First-principles data

With r2SCAN, we obtain for a Ga atom (neighbours O at 1.82, 1.89 and 1.92 Å; nearest metal Ga at 3.02 Å; 1.72 Å from the defect) with the most spin in its sphere at an O vacancy (charge +1; the missing O was bonded to 3 Ga; nearest metals Ga at 1.7 Å, Ga at 2.0 Å, Ga at 2.3 Å, Ga at 3.1 Å and Ga at 3.2 Å) in amorphous Ga2O3 (remark: a learned potential made the glass; this form is never the stable one in HSE06) a s-projected atomic spin population (PAW sphere) of 0.161 electrons, a p component of the local spin magnetization in the PAW sphere of 0.126 electrons and a d-orbital spin population in the atom's PAW sphere of 0.000 electrons.

Calculations on an In atom (neighbours O at 2.10, 2.11, 2.15, 2.20 and 2.27 Å; nearest metal Zn at 3.03 Å; 4.53 Å from the defect) at an O vacancy (charge +1; the missing O was bonded to 2 Ga and 1 Zn; nearest metals Ga at 1.7 Å, Zn at 1.9 Å, In at 2.8 Å, Ga at 2.8 Å and In at 3.4 Å) in amorphous InGaZnO4 with LAK on r²SCAN geometries (remark: a learned potential made the glass; this form is never the stable one in HSE06) yield a s-projected atomic spin population (PAW sphere) of 0.004 electrons, a p component of the local spin magnetization in the PAW sphere of 0.003 electrons and a d-orbital spin population in the atom's PAW sphere of 0.001 electrons.

Calculations on an In atom (neighbours O at 2.12, 2.12, 2.15, 2.17 and 2.24 Å; nearest metal In at 2.98 Å; 2.57 Å from the defect) at an O vacancy (charge +1; the missing O was bonded to 3 In and 1 Zn; nearest metals Zn at 2.0 Å, In at 2.1 Å, In at 2.6 Å, In at 3.1 Å and Zn at 3.6 Å) in a-InGaZnO (In:Ga:Zn = 4:2:3) with HSE06 on r²SCAN geometries (remark: a learned potential made the glass; it may ionize in a larger cell; this form is never the stable one in HSE06) yield a s-projected atomic spin population (PAW sphere) of 0.011 electrons, a p component of the local spin magnetization in the PAW sphere of 0.004 electrons and a d-orbital spin population in the atom's PAW sphere of 0.001 electrons.

Calculations on a Ga atom (neighbours O at 1.85, 1.87, 1.88 and 1.89 Å; nearest metal Ga at 2.89 Å; 3.44 Å from the defect) at an O vacancy (charge +1; the missing O was bonded to 3 Ga; nearest metals Ga at 1.8 Å, Ga at 1.9 Å, Ga at 2.5 Å, Zn at 3.1 Å and Ga at 3.4 Å) in amorphous Ga-Zn oxide (Ga:Zn = 5:1) with LAK on r²SCAN geometries (remark: a learned potential made the glass; this form is never the stable one in HSE06) yield a s-projected atomic spin population (PAW sphere) of 0.005 electrons, a p component of the local spin magnetization in the PAW sphere of 0.003 electrons and a d-orbital spin population in the atom's PAW sphere of 0.001 electrons.

Calculations on an In atom (neighbours O at 2.11, 2.12, 2.17, 2.20, 2.23 and 2.48 Å; nearest metal Ga at 3.01 Å; 5.54 Å from the defect) at an O vacancy (charge +1; the missing O was bonded to 2 Ga and 1 Zn; nearest metals Ga at 1.7 Å, Zn at 2.9 Å, Ga at 3.0 Å, Ga at 3.1 Å and Ga at 3.3 Å) in a-InGaZnO (In:Ga:Zn = 1:3:2) with LAK on r²SCAN geometries (remark: a learned potential made the glass; this form is never the stable one in HSE06) yield a s-projected atomic spin population (PAW sphere) of 0.002 electrons, a p component of the local spin magnetization in the PAW sphere of 0.000 electrons and a d-orbital spin population in the atom's PAW sphere of 0.001 electrons.

With r2SCAN, we obtain for an O atom (neighbours Ga at 1.85 Å (which has 4 O), Zn at 2.02 Å (4 O), In at 2.23 Å (5 O); 2.41 Å from the defect) at an O vacancy (charge +1; the missing O was bonded to 1 In, 2 Ga and 1 Zn; nearest metals Ga at 1.7 Å, Zn at 1.9 Å, In at 2.5 Å, Ga at 2.7 Å and Ga at 3.0 Å) in a-InGaZnO (In:Ga:Zn = 1:3:6) (remark: a learned potential made the glass; it may ionize in a larger cell; this form is never the stable one in HSE06) a s-projected atomic spin population (PAW sphere) of 0.006 electrons and a p component of the local spin magnetization in the PAW sphere of 0.018 electrons.

Calculations on a Zn atom (neighbours O at 1.94, 1.95 and 1.95 Å; nearest metal Zn at 2.74 Å; 2.08 Å from the defect) at an O vacancy (charge +1; the missing O was bonded to 4 Zn; nearest metals Zn at 2.0 Å, Zn at 2.1 Å, Zn at 2.2 Å, Zn at 3.2 Å and Zn at 3.3 Å) in a-InGaZnO (In:Ga:Zn = 1:1:4) with LAK on r²SCAN geometries (remark: a learned potential made the glass; this form is never the stable one in HSE06) yield a s-projected atomic spin population (PAW sphere) of 0.038 electrons, a p component of the local spin magnetization in the PAW sphere of 0.047 electrons and a d-orbital spin population in the atom's PAW sphere of 0.008 electrons.

With r2SCAN, we obtain for an In atom (neighbours O at 2.07, 2.12, 2.24, 2.25, 2.28 and 2.34 Å; nearest metal Zn at 3.00 Å; 3.44 Å from the defect) at interstitial H (charge 0; as H on metal; nearest metals Zn at 1.7 Å, Zn at 1.7 Å, Zn at 2.6 Å, Zn at 2.8 Å and Zn at 3.1 Å) in a-InGaZnO (In:Ga:Zn = 2:1:3) (remark: a learned potential made the glass; this form is never the stable one in HSE06) a s-projected atomic spin population (PAW sphere) of -0.001 electrons, a p component of the local spin magnetization in the PAW sphere of -0.001 electrons and a d-orbital spin population in the atom's PAW sphere of 0.000 electrons.